Computed values

When a (1 0 0) slab of Au4GaSnSb2 in I4/mmm, tetragonal (slab thickness = 14.0 Å) is calculated with PET-MAD-S 1.6 (machine-learned potential), the E_surf is 0.37 J/m².
We ran LDA+SOC on lacunar spinel V4GeSe8 and found that its theoretical band gap E_g is 0.00 eV.
When a neutral vacancy on the Te sublattice (VTe) (site 1 of 2) in CdZnSeTe in I212121, orthorhombic (relative to the pure elements, supercell of 32 atoms) is calculated with MACE-MPA-0 (machine-learned potential), the formation energy is 2.85 eV.
When a neutral W vacancy in WFeIr6 in P4/mmm (32-atom cell, from the pure elements) is calculated with r2SCAN, the formation energy is 4.23 eV.
When neutral Te on the Se site (TeSe) in Al2TeSe4 in I4/m, tetragonal (relative to the pure elements, supercell of 28 atoms) is calculated with PBEsol+D3(BJ) (remark: doubtful: it includes the strain energy of another functional's geometry), the formation energy is 0.48 eV.
When the (001) surface of RbKS in Pnma (9.4 Å film) is calculated with N12-SX, the theoretical E_g^dir is 2.324 eV.
When Hf4O3N2 in C2/m, monoclinic is calculated with PBEsol, the density of electronic states g(E) within roughly 0.4 eV on either side of the Fermi level is 0.228 states/eV per atom and the enthalpy of mixing ΔH_mix from the I4/m end members Hf4O5 and Hf4N5 is -124.5 meV per atom.
When the (100) surface of SrZnRhSn2 in P4/nmm (9.1 Å film) is calculated with r2SCAN, the workfunction is 3.85 eV.
When a Fe dopant on a S site (FeS) in gallium(II) sulfide in R-3m, rhombohedral (1 of 26 replaced) is calculated with r2SCAN+rVV10, the net spin magnetization integrated over the cell is 2 μB and the largest local magnetic moment (spin contribution) is 2.603 μB.
When a (1 0 0) slab of CaPtH4 in Immm, orthorhombic (slab thickness = 11.6 Å) is calculated with r2SCAN+rVV10+SOC, the E_surf is 0.76 J/m².
We ran r2SCAN+SOC on a (11-20) slab of MgScAu2Si2 in P-6m2, hexagonal (slab thickness = 4.2 Å) and found that its density of electronic states g(E) within roughly 0.2 eV on either side of the Fermi level is 0.611 states/eV per atom.
We ran PBEsol on neutral Rh on the Nb site (RhNb) in Nb8RhCo2Sb4 in I-42m, tetragonal (relative to the pure elements, supercell of 30 atoms) and found that its formation energy is 0.14 eV.
We ran r2SCAN on a (1 1 0) slab of CoNi3Cu2 in P4mm, tetragonal (slab thickness = 5.2 Å) (remark: doubtful) and found that its density of electronic states g(E) within roughly 0.2 eV on either side of the Fermi level is 0.764 states/eV per atom and its spin polarization P close to the Fermi level is -72.49 %.
We ran r2SCAN on a Gd dopant on a Cd site (GdCd) in zinc-blende cadmium sulfide in F-43m, cubic (1 of 16 replaced) and found that its substitution energy is -1.87 eV.
We ran EAM (force field) on Fe3Co5Pt in Imm2, orthorhombic and found that its average volume per atom is 11.5 Å³/atom.
We ran HSE06 on a (110) film of Ir2ZnAl (about 13 Å thick, with Sc for the outermost Ir) (remark: doubtful) and found that its density of electronic states g(E) within roughly 0.2 eV on either side of the Fermi level is 0.347 states/eV per atom.
We ran HSE06 on FrCrSe2 in R-3m, rhombohedral and found that its theoretical band gap E_g is 1.47 eV.
We ran HSE06 on Cd substituting for Ca in Ca2RhAgN in P4/mmm (1 in 12) and found that its density of electronic states g(E) within roughly 0.4 eV on either side of the Fermi level is 0.308 states/eV per atom.
When a (1 0 0) slab of MgCd2Hg2S5 in Imm2, orthorhombic (slab thickness = 8.2 Å) is calculated with PBEsol, the E_surf is 0.38 J/m².
When an Ir dopant on a Ge site (IrGe) in Ti5Ge3 in P63/mcm, hexagonal (1 of 12 replaced) is calculated with HSE06, the density of electronic states g(E) within roughly 0.4 eV on either side of the Fermi level is 0.475 states/eV per atom.
When a (0 0 1) slab of scandium(III) selenide in Fddd, orthorhombic (slab thickness = 17.1 Å) is calculated with r2SCAN, the theoretical band gap E_g is 1.17 eV. In experiments on bulk Sc2Se3 (Fddd), the band gap is 2.13 eV.
When a C dopant on a N site (CN) in GaAlNP in Pmc21, orthorhombic (1 of 8 replaced) is calculated with PBEsol, the theoretical occupied-unoccupied gap is 0.000 eV.
When a (1 0 0) slab of Fe2PdNi2 in P4/mbm, tetragonal (slab thickness = 6.7 Å) is calculated with r2SCAN, the workfunction is 4.24 eV.
When Pd4InGa5 in Cm, monoclinic is calculated with PBEsol, the density of electronic states g(E) within roughly 0.4 eV on either side of the Fermi level is 0.274 states/eV per atom and the enthalpy of mixing ΔH_mix from the P-3m1 end members Pd2In3 and Pd2Ga3 is 9.844 meV per atom.
When a (1 0 0) slab of Sc2SbBi in Pbcm, orthorhombic (slab thickness = 8.3 Å) is calculated with r2SCAN, the density of electronic states g(E) within roughly 0.2 eV on either side of the Fermi level is 0.185 states/eV per atom.
When a neutral vacancy on the Sb sublattice (VSb) in UAsSb in P4/nmm, tetragonal (relative to the pure elements, supercell of 24 atoms) is calculated with PET-OMat-S (machine-learned potential), the formation energy is 1.06 eV.
We ran PBEsol on a Sc dopant on a Ho site (ScHo) in HoBi2O4Cl in P4/mmm, tetragonal (1 of 4 replaced) and found that its net spin magnetization integrated over the cell is 12 μB and its largest local magnetic moment (spin contribution) is 3.877 μB.
When a Sb dopant on a Pt site (SbPt) in calcium hexafluoroplatinate in R-3, rhombohedral (1 of 4 replaced) is calculated with r2SCAN+D3(BJ), the theoretical largest spacing between adjacent energy levels near the Fermi level is 2.083 eV and the theoretical occupied-unoccupied gap is 0.526 eV.
We ran r2SCAN on a Mo dopant on a Nb site (MoNb) (site 1 of 2) in ZrNb2WN4 in P3m1, trigonal (1 of 8 replaced) and found that its substitution energy is 1.83 eV.
When Li3UO4 in I4/mmm, tetragonal is calculated with HSE06 (remark: doubtful: it includes the strain energy of another functional's geometry), the enthalpy of formation is -2.84 eV/atom.
We ran rVV10+SOC on a free-standing 2D crystal of UNI in P4/nmm, tetragonal (number of layers: 1) (remark: doubtful) and found that its workfunction is 4.38 eV.
When an Ag dopant on an Au site (AgAu) (site 6 of 7) in Pd2Au7CuSn6 in Pm, monoclinic (1 of 14 replaced) is calculated with r2SCAN, the density of electronic states g(E) within roughly 0.4 eV on either side of the Fermi level is 0.334 states/eV per atom.